DFT results

| Formula | Space group | Case | Functional | Volume [Å3/atom] |
|---|---|---|---|---|
| TaTi2Al6 | C222, #21 | at p = 10 GPa | r2SCAN | 15 |
| Mg2SnGeO6 | R3, #146 | -1% (11-20) biaxial strain | PBE | 11 |
| CuZnO2 | R3m, #160 | - | MACE-MPA-0 (machine-learned potential) | 12 |
| Ag3Cu3Al2 | Pm, #6 | - | PET-OMat-S (machine-learned potential) | 15 |